According to optB88-vdW//r2SCAN+rVV10, the reaction NMe3 → C3H8N* + H* (by C-H scission; NMe3 = trimethylamine) on pristine Ru(0001) (1.01 nm² periodic slab model) (remark: not checked against measurements) has a reaction energy (from the separated reactants to the adsorbed products, with the surface annealed) of -1.53 eV.
According to RPBE//rev-vdW-DF2, the reaction NH2NH* → NHNH* + H* on Mo(110) (remark: not checked against measurements) has a reaction energy (each species adsorbed separately) of -0.65 eV.